When orthorhombic AuRb₂I (space group Cmcm) is calculated with HSE06, the lowest zone-center optical phonon frequency (negative if imaginary) is 18.55 cm^-1.
When orthorhombic InYS₃ (space group Cmc2₁) (lattice parameters set to ScInS₃ values) is calculated with HSE06+D3(BJ), the lowest zone-center optical phonon frequency (negative if imaginary) is 32.98 cm^-1.